{"formula": "Mo(N(CH3)2)4 adsorbed on Mo(110) precovered with 3.4 N(CH3)2 per nm²", "case": "1.75 nm² cell", "xc": "r²SCAN+rVV10//rev-vdW-DF2", "remark": "the same calculation in rev-vdW-DF2 missed its lab check on clean surfaces; an adsorbed state may be short-lived", "adsorption energy penalty vs. the clean surface (positive = weaker binding) [eV]": 3.13}